DFT results

According to r²SCAN with semicore states, a Zn atom (bonded to 4 O at 1.97 to 2.09 Å) in a-InGaZnO₄ (cooling rate 3 K/ps) (defect-free quenched configuration #8) (remark: such values missed their lab check; a learned potential made the glass) has an electric quadrupole interaction constant C_Q(⁶⁷Zn) of 36.4 MHz.